DFT results

compound	symmetry	functional	result
SrSnGe2	P4/mmm	PBEsol	mass per unit volume 6.27 g cm⁻³; DOS(E_F) 0.34 per eV per atom
Tl₃Te₄Br	P4/mmm, #123	r2SCAN+rVV10	mass per unit volume 7.18 g cm⁻³; E_coh per atom 2.65 eV atom⁻¹